Simulation summary

## crystalline InAlP2 (P-4m2) with 6.8×10²⁰ cm⁻³ of C impurities at 6.25% In-site occupancy, ordered alloy, neutral dopant supercell, cell not relaxed after doping (undoped r2SCAN lattice), m site, no spin-orbit
LAK on r2SCAN geometries results
remark: not checked against measurements; another form is close in energy, and other methods may prefer it
calculated mean energy of the majority-spin C p level in the gap above the valence band edge: 0.44 eV
calculated onset of the majority-spin C p-derived gap state above the VBM: 0.39 eV
calculated upper band edge of the in-gap C p level (majority spin) above the VB edge: 0.48 eV
occupied fraction of the majority-spin C p-derived defect level in the energy gap: 100 %
share on C of the majority-spin C p level in the gap: 31 %